Simulation summary

* GaAlS3 (space group Cc), at 300 K: r2SCAN meta-GGA frequency at which the normalised accumulated lattice thermal conductivity for 100 nm crystallites reaches 50% 65 cm^-1, frequency at which the normalised accumulated lattice thermal conductivity for 100 nm crystallites reaches 90% 139 cm^-1
* M-fergusonite dysprosium orthotantalate, at 300 K: r2SCAN meta-GGA frequency at which the normalised accumulated lattice thermal conductivity for 100 nm crystallites reaches 50% 86 cm^-1, frequency at which the normalised accumulated lattice thermal conductivity for 100 nm crystallites reaches 90% 363 cm^-1
* Li2Cu2TeO6 (space group C2/m), at 300 K: r2SCAN meta-GGA frequency at which the normalised accumulated lattice thermal conductivity for 100 nm crystallites reaches 50% 80 cm^-1, frequency at which the normalised accumulated lattice thermal conductivity for 100 nm crystallites reaches 90% 223 cm^-1
* SrGeS2 (space group Pmc2_1), at 300 K: r2SCAN meta-GGA frequency at which the normalised accumulated lattice thermal conductivity for 100 nm crystallites reaches 50% 63 cm^-1, frequency at which the normalised accumulated lattice thermal conductivity for 100 nm crystallites reaches 90% 163 cm^-1
* SrGe(BO3)2 (space group R-3), at 300 K: r2SCAN meta-GGA frequency at which the normalised accumulated lattice thermal conductivity for 100 nm crystallites reaches 50% 97 cm^-1, frequency at which the normalised accumulated lattice thermal conductivity for 100 nm crystallites reaches 90% 242 cm^-1
* Cu2Al6O5(BO3)4 (space group Cm), at 300 K: r2SCAN meta-GGA frequency at which the normalised accumulated lattice thermal conductivity for 100 nm crystallites reaches 50% 98 cm^-1, frequency at which the normalised accumulated lattice thermal conductivity for 100 nm crystallites reaches 90% 501 cm^-1
* LiNbO3-type FeScO3 (space group R3c), at 600 K: r2SCAN+U frequency at which the normalised accumulated lattice thermal conductivity for 100 nm crystallites reaches 50% 114 cm^-1, frequency at which the normalised accumulated lattice thermal conductivity for 100 nm crystallites reaches 90% 276 cm^-1
* ordered W0.75Mo0.25Te1.5Se0.5 (space group P-6m2), at 300 K: r2SCAN+rVV10 frequency at which the normalised accumulated lattice thermal conductivity for 100 nm crystallites reaches 50% 68 cm^-1, frequency at which the normalised accumulated lattice thermal conductivity for 100 nm crystallites reaches 90% 115 cm^-1
* Cu3Ni(OH)6Cl2 (space group R-3m), at 300 K: r2SCAN+U frequency at which the normalised accumulated lattice thermal conductivity for 100 nm crystallites reaches 50% 71 cm^-1, frequency at which the normalised accumulated lattice thermal conductivity for 100 nm crystallites reaches 90% 174 cm^-1
* BaTeSe (space group Cc), at 300 K: r2SCAN+rVV10 frequency at which the normalised accumulated lattice thermal conductivity for 100 nm crystallites reaches 50% 29 cm^-1, frequency at which the normalised accumulated lattice thermal conductivity for 100 nm crystallites reaches 90% 81 cm^-1
* PdSnSe3 (space group C2/m), at 300 K: r2SCAN+rVV10 frequency at which the normalised accumulated lattice thermal conductivity for 100 nm crystallites reaches 50% 58 cm^-1, frequency at which the normalised accumulated lattice thermal conductivity for 100 nm crystallites reaches 90% 104 cm^-1
* Zr2Ni2GaBi (space group I-42d), at 600 K: r2SCAN meta-GGA frequency at which the normalised accumulated lattice thermal conductivity for 100 nm crystallites reaches 50% 71 cm^-1, frequency at which the normalised accumulated lattice thermal conductivity for 100 nm crystallites reaches 90% 154 cm^-1
* ordered Cs1.5Rb0.5KBi (space group P3m1), at 300 K: r2SCAN+rVV10 frequency at which the normalised accumulated lattice thermal conductivity for 100 nm crystallites reaches 50% 22 cm^-1, frequency at which the normalised accumulated lattice thermal conductivity for 100 nm crystallites reaches 90% 47 cm^-1
* Y2BiIrO8 (space group Cmmm), at 300 K: r2SCAN meta-GGA frequency at which the normalised accumulated lattice thermal conductivity for 100 nm crystallites reaches 50% 86 cm^-1, frequency at which the normalised accumulated lattice thermal conductivity for 100 nm crystallites reaches 90% 207 cm^-1
* InSnSe (space group P-3m1), at 300 K: r2SCAN+rVV10 frequency at which the normalised accumulated lattice thermal conductivity for 100 nm crystallites reaches 50% 45 cm^-1, frequency at which the normalised accumulated lattice thermal conductivity for 100 nm crystallites reaches 90% 72 cm^-1
* ytterbium oxide bromide (YbOBr) (space group P4/nmm), at 600 K: r2SCAN+rVV10 frequency at which the normalised accumulated lattice thermal conductivity for 100 nm crystallites reaches 50% 87 cm^-1, frequency at which the normalised accumulated lattice thermal conductivity for 100 nm crystallites reaches 90% 465 cm^-1